Simulation summary

TiCo2 (space group Pnma) / DFT-PBEsol / density: 7.939 g/cm³ / mean distance to the nearest neighbour: 2.416 Å / lattice constant a: 4.906 Å / lattice constant b: 3.867 Å / lattice constant c: 7.309 Å / mean distance from Co to its 12 nearest neighbours: 2.563 Å
Zr8NbMoGa6 (space group I-42m) / DFT-r2SCAN / density: 7.306 g/cm³ / mean distance to the nearest neighbour: 2.759 Å / lattice constant a: 10.72 Å / lattice constant c: 5.288 Å / mean distance from Nb to its 6 nearest neighbours: 2.704 Å / mean distance from Mo to its 6 nearest neighbours: 2.683 Å
Nb4Pd7Pt5 (space group Cm) / DFT-r2SCAN / density: 14.05 g/cm³ / mean distance to the nearest neighbour: 2.757 Å / lattice constant a: 9.747 Å / lattice constant b: 9.151 Å / lattice constant c: 7.381 Å / β of the conventional cell: 131.3 °
Na4Cd4P2BiSb (space group Pm) / DFT-PBEsol / density: 5.233 g/cm³ / mean distance to the nearest neighbour: 2.787 Å / lattice constant a: 8.146 Å / lattice constant b: 4.724 Å / lattice constant c: 8.174 Å / β of the conventional cell: 109.5 °
Ni3Pt3Al2 (space group Fmmm) / DFT-r2SCAN / density: 13.01 g/cm³ / mean distance to the nearest neighbour: 2.605 Å / lattice constant a: 7.152 Å / lattice constant b: 7.577 Å / lattice constant c: 7.680 Å / mean distance from Ni to its 12 nearest neighbours: 2.642 Å
Ni3CoPt2 (space group Pm) / DFT-r2SCAN / density: 13.91 g/cm³ / mean distance to the nearest neighbour: 2.523 Å / lattice constant a: 6.344 Å / lattice constant b: 2.645 Å / lattice constant c: 8.897 Å / β of the conventional cell: 90.59 °
Fr3Y2LuS6 (space group C2/m) / DFT-HSE06 / density: 5.704 g/cm³ / mean distance to the nearest neighbour: 2.943 Å / lattice constant a: 7.071 Å / lattice constant b: 12.25 Å / lattice constant c: 8.498 Å / β of the conventional cell: 106.1 °
Co3NiB4 (space group Cm) / DFT-r2SCAN / density: 7.520 g/cm³ / mean distance to the nearest neighbour: 1.935 Å / lattice constant a: 5.745 Å / lattice constant b: 5.978 Å / lattice constant c: 3.862 Å / β of the conventional cell: 111.8 °
TaW3S6Se2 (space group P-6m2) / r2SCAN+D3(BJ) / density: 7.925 g/cm³ / mean distance to the nearest neighbour: 2.451 Å / mean distance from Ta to its 6 nearest neighbours: 2.547 Å
Sr2SnRuO6 (space group C2/m) / DFT-r2SCAN / density: 6.360 g/cm³ / mean distance to the nearest neighbour: 2.104 Å / lattice constant a: 9.792 Å / lattice constant b: 5.619 Å / lattice constant c: 5.711 Å / β of the conventional cell: 125.3 °
CsKNaI3 (space group C2/m) / DFT-r2SCAN / density: 3.543 g/cm³ / mean distance to the nearest neighbour: 3.448 Å / lattice constant a: 26.44 Å / lattice constant b: 4.978 Å / lattice constant c: 8.675 Å / β of the conventional cell: 109.0 °
CdMg2Zn2O5 (space group C2) / DFT-r2SCAN / density: 4.894 g/cm³ / mean distance to the nearest neighbour: 1.990 Å / lattice constant a: 10.38 Å / lattice constant b: 4.672 Å / lattice constant c: 7.348 Å / β of the conventional cell: 134.9 °
HfTi2Ru6Fe3C3 (space group C2/m) / DFT-r2SCAN / density: 9.829 g/cm³ / mean distance to the nearest neighbour: 2.107 Å / lattice constant a: 9.466 Å / lattice constant b: 5.681 Å / lattice constant c: 6.823 Å / β of the conventional cell: 93.23 °
Sc2TaNbO8 (space group P2) / DFT-r2SCAN / density: 5.802 g/cm³ / mean distance to the nearest neighbour: 1.946 Å / mean distance from Ta to its 6 nearest neighbours: 2.013 Å / mean distance from Nb to its 6 nearest neighbours: 2.016 Å
HfZrTi2O8 (space group P2) / DFT-r2SCAN / density: 6.487 g/cm³ / mean distance to the nearest neighbour: 1.927 Å / lattice constant a: 4.893 Å / lattice constant b: 5.173 Å / lattice constant c: 5.030 Å / β of the conventional cell: 97.17 °
niobium pentoxide (Nb2O5) (space group Pbam) / DFT-r2SCAN / density: 3.678 g/cm³ / mean distance to the nearest neighbour: 1.848 Å / lattice constant a: 5.564 Å / lattice constant b: 12.18 Å / lattice constant c: 3.544 Å / mean distance from Nb to its 5 nearest neighbours: 1.928 Å; vs experiment: Nb2O5 (phase not stated): density = 4.47 g/cm³ (given as specific gravity)
LaCoRhPt3 (space group Imma) / DFT-r2SCAN (remark: not the ground state) / density: 13.72 g/cm³ / mean distance to the nearest neighbour: 2.696 Å / lattice constant a: 8.699 Å / lattice constant b: 9.603 Å / lattice constant c: 5.136 Å / mean distance from Rh to its 8 nearest neighbours: 2.637 Å
LiCd2GaSe2S2 (space group Fmm2) / DFT-PBEsol / density: 4.541 g/cm³ / mean distance to the nearest neighbour: 2.411 Å / lattice constant a: 8.256 Å / lattice constant b: 8.296 Å / lattice constant c: 11.18 Å / mean distance from S to its 4 nearest neighbours: 2.457 Å
NbWTi4Si2C8 (space group Pm) / DFT-r2SCAN / density: 5.162 g/cm³ / mean distance to the nearest neighbour: 1.961 Å / lattice constant a: 5.790 Å / lattice constant b: 3.256 Å / lattice constant c: 10.59 Å / β of the conventional cell: 91.31 °
CaLa2AgAu5 (space group Amm2) / DFT-r2SCAN / density: 10.85 g/cm³ / mean distance to the nearest neighbour: 2.885 Å / lattice constant a: 3.700 Å / lattice constant b: 14.40 Å / lattice constant c: 8.102 Å / mean distance from Ag to its 3 nearest neighbours: 2.694 Å
Y6Ag4AlGa (space group C2/m) / DFT-r2SCAN / density: 6.196 g/cm³ / mean distance to the nearest neighbour: 3.090 Å / lattice constant a: 15.36 Å / lattice constant b: 5.118 Å / lattice constant c: 8.852 Å / β of the conventional cell: 125.1 °
InGaAl2S6 (space group R3) / DFT-r2SCAN / density: 3.849 g/cm³ / mean distance to the nearest neighbour: 2.405 Å / lattice constant a: 6.203 Å / lattice constant c: 16.74 Å / mean distance from In to its 6 nearest neighbours: 2.612 Å / mean distance from Ga to its 6 nearest neighbours: 2.465 Å
Al3InSe4 (space group Cm) / r2SCAN+D3(BJ) / density: 4.091 g/cm³ / mean distance to the nearest neighbour: 2.455 Å / lattice constant a: 33.81 Å / lattice constant b: 3.801 Å / lattice constant c: 6.588 Å / β of the conventional cell: 101.1 °
Ta4V4Ga3Ge (space group P2/m) / DFT-r2SCAN / density: 11.10 g/cm³ / mean distance to the nearest neighbour: 2.643 Å / lattice constant a: 5.060 Å / lattice constant b: 4.966 Å / lattice constant c: 7.198 Å / β of the conventional cell: 90.31 °
Sc2Sb2Se3S3 (space group Pm) / HSE06+D3 / density: 4.407 g/cm³ / mean distance to the nearest neighbour: 2.588 Å / lattice constant a: 6.880 Å / lattice constant b: 3.807 Å / lattice constant c: 9.589 Å / β of the conventional cell: 90.93 °
Sc6O3N2 (space group C2/m) / DFT-r2SCAN / density: 4.253 g/cm³ / mean distance to the nearest neighbour: 2.184 Å / lattice constant a: 5.493 Å / lattice constant b: 9.506 Å / lattice constant c: 5.480 Å / β of the conventional cell: 109.4 °
CdZnO2 (space group C2/m) / DFT-r2SCAN / density: 7.627 g/cm³ / mean distance to the nearest neighbour: 2.212 Å / mean distance from Zn to its 2 nearest neighbours: 2.168 Å
LiAg3Lu4Te8 (space group P-3m1) / DFT-HSE06 (remark: doubtful: the cell may not be fully relaxed) / density: 7.672 g/cm³ / mean distance to the nearest neighbour: 3.018 Å / lattice constant a: 8.546 Å / lattice constant c: 7.019 Å / mean distance from Li to its 6 nearest neighbours: 3.008 Å / mean distance from Ag to its 6 nearest neighbours: 3.029 Å
PbSn3Te3Se (space group Amm2) / DFT-PBEsol / density: 6.996 g/cm³ / mean distance to the nearest neighbour: 3.071 Å / lattice constant a: 4.410 Å / lattice constant b: 12.50 Å / lattice constant c: 8.826 Å / mean distance from Te to its 6 nearest neighbours: 3.147 Å
Fr2KCl3 (space group P-3m1) / DFT-r2SCAN / density: 4.071 g/cm³ / mean distance to the nearest neighbour: 3.407 Å / lattice constant a: 4.809 Å / lattice constant c: 24.09 Å / mean distance from Cl to its 6 nearest neighbours: 3.433 Å
TaNb3N4O4 (space group C2) / DFT-r2SCAN / density: 6.097 g/cm³ / mean distance to the nearest neighbour: 1.941 Å / lattice constant a: 5.538 Å / lattice constant b: 10.29 Å / lattice constant c: 5.538 Å / β of the conventional cell: 90.19 °
AgLiCdSiSe2S2 (space group P1) / DFT-r2SCAN / density: 4.320 g/cm³ / mean distance to the nearest neighbour: 2.311 Å / lattice constant a: 5.645 Å / lattice constant b: 5.652 Å / lattice constant c: 6.965 Å / mean distance from S to its 4 nearest neighbours: 2.415 Å